Computed values

[DFT-r2SCAN] an extra Y atom in amorphous SiO2 with one OH group to six Si, charge +1, mean over cells' lowest sites (remark: this method missed its lab check; the glass is a bond-switching model): NN distance around Y = 2.03 angstrom